reaction WH2Cp2(g) + 10 HCOOH(g) → W(s) + 20 CO(g) + 16 H2(g)
functional: r²SCAN+rVV10//rev-vdW-DF2
remark: this method missed its lab check, putting depositions too far uphill
reaction energy from total electronic energies: 25.27 eV
reaction free energy at 200 °C with each gas at 1 bar: 4.60 eV
reaction free energy at 300 °C with each gas at 1 bar: 1.13 eV
reaction free energy at 400 °C with each gas at 1 bar: -2.36 eV

reaction MoH2Cp2(g) + 1/3 NH3(g) → Mo(s) + 1/4 CH2CHCCH(g) + 3 CH3CCH(g) + 1/6 N2(g)
functional: r²SCAN+rVV10//rev-vdW-DF2
remark: this method missed its lab check, putting depositions too far uphill
reaction energy from total electronic energies: 4.99 eV
reaction free energy at 200 °C with each gas at 1 bar: 2.81 eV
reaction free energy at 300 °C with each gas at 1 bar: 2.38 eV
reaction free energy at 400 °C with each gas at 1 bar: 1.94 eV